Simulation summary

Compound  Space group  Case  Functional  Remark  Result
Pt5ZnGa2  Cmmm, orthorhombic  -  DFT-r2SCAN  -  formation energy per atom -0.59 eV/atom
Mo3Al8  C2/m, monoclinic  -  DFT-r2SCAN  -  volume per atom 14.9 A^3/atom
SrSbO2Cl  Cmcm, orthorhombic  -  r2SCAN+rVV10  -  magnetic moment 0.00 μB/atom
La3Ni2Ga3  C2/m, monoclinic  -  DFT-r2SCAN  -  magnetic moment 0.00 μB/atom
Ta2V3Si  P63/mmc, hexagonal  (10-10) surface  DFT-r2SCAN  -  work function Φ 4.39 eV
Ca3Ni2Ga9  Immm  (011) surface, no spin  r2SCAN+rVV10  -  work function Φ 4.10 eV
Sr3Al3Ge2SbO14  P321, trigonal  -  HSE06 with spin-orbit coupling where it matters, at 300 K  -  conduction-band DOS effective mass from HSE06 0.43 mₑ
Ba7Sr8SbO2(O2)15  P1  -  r2SCAN0  the magnetic order is undecided  largest atomic magnetic moment 0.84 μ_B; magnetisation μ_0M 0.02 T